| Crystal | Space group | System | Functional | Remark | Result |
|---|---|---|---|---|---|
| gas-phase ion-pair formation e⁻ + C3H8 → iPr⁺ + H⁻ + e⁻ | - | parent molecule: propane | B2GP-PLYP-D3(BJ)//ωB97X-D3(BJ) | not checked against measurements | thermochemical reaction threshold ΔE(0 K) 10.88 eV |
| amorphous oxide with a metal composition of In:Ga:Zn = 3:2:1 | - | O atom (bonded to 2 In and 1 Ga; to 3 In and 1 Ga without the defect; 3.12 Å from the defect) at an O vacancy (charge 0; the missing O was bonded to 3 In and 1 Ga; nearest metals In at 1.4 Å, Ga at 2.1 Å, In at 2.3 Å, In at 2.6 Å and Zn at 3.3 Å) | HSE06 on r²SCAN geometries | such values missed their lab check; a learned potential made the glass; it may ionize in a larger cell | oxygen-17 quadrupolar coupling C_Q 3.38 MHz |
| decomposition of surface-bound CH2NH to surface-bound CH2 and NH on silicon-terminated tetragonal WSi2(112) | - | - | RPBE//rev-vdW-DF2 | - | barrier height from the adsorbed reactant to the transition state 1.40 eV; apparent activation energy relative to the gas-phase reactant 0.20 eV |
| a-Si3N4 with 4.3 NH2/nm² and 4.3 NH/nm² | - | reaction NH2* + OctSH → C8H17S* + NH3 (OctSH = 1-octanethiol), in-plane cell area 2.33 nm² | rev-vdW-DF2//r²SCAN+rVV10 | not checked against measurements; its edge-sharing tetrahedra may be unusually reactive; one patch of a glass that a learned potential made; the slab has a lower form | reaction energy with the products still adsorbed, referenced to the separated reactants -0.92 eV; ΔE_rxn (separated reactants → separated products) -0.42 eV; desorption energy of the gaseous by-product 0.50 eV |
| H_i near the a-Hf0.5Zr0.5O2/a-SiO2 interface | - | host a-Hf0.5Zr0.5O2, depth from interface 1: 4.5 Å, bonded neighbors: 1 O at q = +2, 1 Hf and 1 Zr at q = -2, Fermi level: VBM of a-Hf0.5Zr0.5O2, reservoir: H2 molecules | HSE06 | one site in one model; the H stays a proton, with its electrons on the stack's own atoms; not checked against measurements | E_f (q = 0) 1.66 eV |
| an isolated pair of neutral Nb and W atoms | - | lowest electronic state found, relative to the separate atoms | scalar-relativistic Hartree-Fock | not checked against measurements | interaction energy at a separation of 0.8 Å 615.0 eV; interaction energy at a separation of 0.9 Å 367.4 eV; interaction energy at a separation of 1 Å 221.3 eV |
| polar orthorhombic (Pca21) HfO2 with Y on 6.25% of the cation sites and compensating vacancies on 1.56% of the O sites | - | stress-free, one quasi-random Hf30Y2O63 cell, lowest unconstrained path found for polarization reversal in 32 formula units | LDA | not checked against measurements | ferroelectric switching barrier 49.5 meV per formula unit |
| silver | Fm-3m | freestanding 1.9 nm (111) film, 8-layer slab | RPBE on rescaled r²SCAN geometries | not checked against measurements | E − E_bulk per atom at 0 K 0.066 eV per atom; excess energy per unit nominal surface area at 0 K 0.55 J/m2 |
| Ru(0001) with 1 ML of H in fcc sites | - | C atom (bonded to 2 H and 2 C; one of 2 alike) of intact adsorbed BuNH2, θ = 0.99 nm⁻² | PBEsol ΔSCF on r²SCAN+rVV10 geometries | not checked against measurements; the hole is probably overscreened in this small cell | core-level C 1s binding-energy shift (relative to C bonded to 2 H and 2 C in gaseous BuNH2, 1.52 and 1.53 Å from its heavy neighbours, after adding the adsorbate-free surface's work function) -0.59 eV |
| interstitial La solute atom in amorphous Si:H with c_H = 10 at.% | - | ground-state site in each structural model, averaged over models | HSE06 on r²SCAN geometries | not checked against measurements; a learned potential made the glass | (+3/+1) transition level above the valence band 0.27 eV |
| 4H-silicon carbide | - | defect pair of substitutional Cl on the C site and O at an interstitial site, 4H polytype, charge 0, spin 1/2, on the quasi-cubic site of C, about Cs symmetry, nucleus: Si with 4 C at 1.87 to 1.90 Å and 1 Si at 2.59 Å, 2.59 Å from the atom with the most spin, mean of 2 alike | HSE06 | rough, as it's sensitive to the k-mesh; the isotropic part lacks core polarization | eigenvalue of A(²⁹Si) closest to zero -18.6 MHz; ²⁹Si hyperfine parameter A2 (principal values ordered by magnitude) -19.0 MHz; ²⁹Si HF tensor principal value Aii (largest in magnitude) -23.7 MHz |
| InGaZnO4 in the amorphous phase | - | H atom (of a hydroxyl; nearest O at 0.978 and 2.00 Å; its O has Zn at 1.99 Å (which has 4 O), In at 2.18 Å (6 O), Zn at 2.31 Å (5 O)) at interstitial H (charge +1; as a hydroxyl; nearest metals Zn at 2.3 Å, In at 2.5 Å, Zn at 2.6 Å, Ga at 2.6 Å and Zn at 2.8 Å) | HSE06 on r²SCAN geometries | such values missed their lab check, which had only other elements; a learned potential made the glass | C_Q(²H) 0.256 MHz; electric field gradient asymmetry parameter 0.05 |
| P4mm PbTiO3(001) ferroelectric capacitor with SrO-terminated SrRuO3(001) top and bottom electrodes in short circuit | - | 17 cation planes thick, ending in TiO2, cubic perovskite SrRuO3 strained to fit the film, abrupt single-domain model, with Zr in place of all the outermost cations at its top interface, at the top electrode | PBEsol with a finer k-mesh on r²SCAN+rVV10 geometries | the same calculation in r2SCAN+rVV10 missed its lab check; sensitive to spin; a band edge is near the Fermi level in r2SCAN+rVV10, so carriers may spill into the film; carriers spilled into the film in r2SCAN+rVV10, so barriers and fields reflect a pinned band edge, not the interface; includes any change in the interface's bonding | ferroelectric modulation of the electron barrier height (polarisation away from minus towards the electrode) 0.72 eV |
| oxidative addition reaction Ru(CO)3 + HI → RuHI(CO)3 in the gas phase | - | - | r²SCAN-D4//ωB97X-D3(BJ) | the same calculation in ωB97M-V missed its lab check on transition metals' reaction enthalpies | ΔH_rxn at 298 K -239.8 kJ/mol |
| diamond cubic Si | Fd-3m | - | RPBE | - | ΔV/V relative to rev-vdW-DF2, relaxed cells 2.5 % |
| porous organosilicate glass (SiCOH) with two methyl groups to three Si (modelled as Si27C18O45H54) | - | reaction Si-CH3 + HCl → Si-Cl + CH4 of one molecule with one Si-CH3 bond, at one 1.83 Å bond picked as typical, with the attacked Si bonded to 3 O and 1 C, and the leaving C to 3 H and 1 Si at angles of 110°, 111° and 111° to the bond | PBE0-D3(BJ) on r²SCAN+rVV10 geometries | the same calculation in r2SCAN+rVV10 missed its lab check on reaction energies; the glass is a bond-switching model | reaction energy ΔE (from the isolated molecule and bare glass, byproduct released as gas, negative if favorable) -0.88 eV |
| hydrogenated amorphous silicon carbonitride (SiCN:H) with 39% H (modelled as Si36N22C28H54) | - | reaction Si-N + H2O → Si-OH + H-N of one molecule with one Si-N bond, at one 1.77 Å bond picked for a low transition state, with the attacked Si bonded to 2 N and 2 C, and the leaving N to 1 H and 2 Si at angles of 116° and 118° to the bond | PBE0-D3(BJ) on r²SCAN+rVV10 geometries | the glass is a bond-switching model | calculated Eg(Γ) before the molecule arrives 5.49 eV; calculated Γ–Γ gap of the periodic cell at the reactant-complex geometry 5.59 eV; calculated Eg(Γ) of the product cell 5.60 eV |
| the reaction Ti(CH2)(CH3)* → Ti(CH3)* + CH2* on Si-terminated C54-TiSi2(111) | - | - | harmonic transition-state theory on r²SCAN+rVV10//rev-vdW-DF2 | the same calculation in rev-vdW-DF2 missed its lab check on barriers | log10 of the forward rate constant in s⁻¹ at 200 °C 7.3; log10 of the forward rate constant in s⁻¹ at 300 °C 8.4; log10 of the forward rate constant in s⁻¹ at 400 °C 9.2; log10 of the site-normalized backward rate constant in s⁻¹ at unit coverages, 300 °C 7.6 |
| amorphous oxide with a metal composition of In:Ga:Zn = 2:1:1 | - | O atom (bonded to 3 In and 1 Zn at 2.01 to 2.13 Å), quenched, defect-free, sample ID 2 | r2SCAN | such values missed their lab check; a learned potential made the glass | oxygen-17 quadrupolar coupling C_Q -1.50 MHz; electric field gradient asymmetry parameter 0.82 |
| reaction Ni(iPr-dad)2(g) + 2/3 Si3H8(g) → NiSi2(s) + 4 CH3C(CH2)NH2(g) + 2 C2H4(g) + 2/3 H2(g) | - | iPr-dad: 1,4-diisopropyl-1,4-diazabutadiene | ωB97M(2) with measured sublimation enthalpies and rev-vdW-DF2's formation energy of the solid | the same calculation in ωB97M-V missed its lab check | reaction enthalpy ΔH at T = 298 K 0.14 eV |
| corundum (alumina) | - | defect pair of substitutional C on the O site and H at an interstitial site, charge state 0, total spin 1/2, approximate point group C1 | PBEsol on HSE06 geometries | - | net unpaired spin on all aluminum atoms combined 0.10 electrons; net unpaired spin on all carbon atoms combined 0.61 electrons; net unpaired spin on all hydrogen atoms combined 0.06 electrons; net unpaired spin on all oxygen atoms combined 0.23 electrons |
| CH3CHC(O)CHCHCHCH on the (111) surface of nickel | - | - | rev-vdW-DF2 | this method missed its lab check; close to its periodic image, so may depend on the cell's size | formation energy E_f with respect to gaseous CH4, H2O and H2 6.26 eV |
| amorphous In-Zn mixed oxide with a molar In-to-Zn ratio of 1:1 | - | In atom (with a share of the trapped electrons; neighbours O at 2.07, 2.22, 2.23 and 2.27 Å; nearest metal Zn at 2.80 Å; 3.29 Å from the defect) at interstitial H (charge -1; as a hydroxyl; nearest metals In at 2.6 Å, In at 2.7 Å, In at 2.7 Å, Zn at 2.9 Å and Zn at 3.1 Å) | HSE06 on r²SCAN geometries | such values missed their lab check, which had only other elements; a learned potential made the glass; metals trap two of the electrons, and in HSE06 such forms are almost never as stable as charge +1; includes a lasting rearrangement of the glass | C_Q (e²qQ/h) of ¹¹⁵In -133 MHz; electric field gradient asymmetry parameter 0.37 |
| vacancy on the Ni sublattice at the Si-terminated (011) surface of MnP-type NiSi | - | ideal bulk truncation, energetically most favorable termination | PBEsol | the same calculation in r2SCAN missed its lab check on pure metals' adatoms; a lower path may exist | migration barrier along [100] 1.15 eV; ΔEf + ΔEm for diffusive transport along [100], stoichiometric crystal at 300 °C 1.90 eV |
| isolated system of one neutral sulfur atom and one neutral krypton atom | - | lowest electronic state found, relative to the separated-atom limit | scalar-relativistic CCSD(T) | not checked against measurements | interaction energy at a separation of 2.6 Å 0.614 eV; interaction energy at a separation of 2.8 Å 0.303 eV; interaction energy at a separation of 3 Å 0.140 eV; interaction energy at a separation of 3.25 Å 0.042 eV |
| gas-phase protolysis MoOCl4 + HN(CH3)2 → MoO(N(CH3)2)Cl3 + HCl | - | - | CCSD(T)//ωB97X-D3(BJ) | the same calculation in ωB97M-V missed its lab check on transition metals' reaction enthalpies | ΔH_rxn at 298 K -63.3 kJ/mol |
| the reaction HF* → F* + H* on Mo/N-terminated β-Mo2N(001) | - | - | RPBE//rev-vdW-DF2 | - | barrier height from the adsorbed reactant to the transition state 0.14 eV; apparent activation energy relative to the gas-phase reactant -0.02 eV |
| a Ti vacancy in a stack of monoclinic HfO2(001) between Ti3AlC(001) electrodes | - | 4.1 Å inside the electrode from interface 1, at a site bonded to 4 Al + 2 C, 7.5×10¹³ per cm² | HSE06 | one site in one model; run without spin; a hybrid's energy for a metal is a doubtful reference; not checked against measurements | formation energy at the electrode's Fermi level (against hcp Ti) 3.37 eV |
| RhAl (CsCl prototype), Σ3 (111)[1-10] symmetric tilt grain boundary, Cl on Rh site | - | 0.61 nm² per solute atom | RPBE | not checked against measurements | min E_seg vs. substitutional solute in bulk RhAl (E_seg < 0: segregation favored) -1.95 eV |
| formation of [TeO2F2(OH)2]²⁻(aq) and H⁺(aq) from [TeOF2(OH)3]⁻(aq) | - | - | DLPNO-CCSD(T)/CBS//B3LYP-D4 plus ωB97M-V/SMD solvation with no outer waters and a literature proton hydration energy | the same calculation in ωB97M-V/SMD missed its lab check; the method's mean absolute error on like measurements is 4.4 log units | pK_a at 25 °C 12.7 |
| Nb2N | P-31m | interstitial H, most stable site, H next to 6 Nb and 2 N | r2SCAN | - | d_min(H-Nb) 2.19 Å; d_min(H-N) 2.53 Å; distance between the H atom and the closest Nb site of the perfect lattice 2.18 Å |
| a-InGaZnO (In:Ga:Zn = 2:3:1) with one O atom replaced by N | - | charge +1, as N bonded to an O, with O bonded to Ga at 2.07 Å, Ga at 2.17 Å, In at 2.51 Å, and N bonded to Ga at 2.01 Å, In at 2.13 Å, In at 2.28 Å | r2SCAN | a learned potential made the glass | O–N bond length 1.510 Å; highest harmonic frequency from a partial Hessian of the defect atoms only 782 cm^-1; QTAIM charge of that O atom -0.86 e; QTAIM charge of that N atom -0.88 e |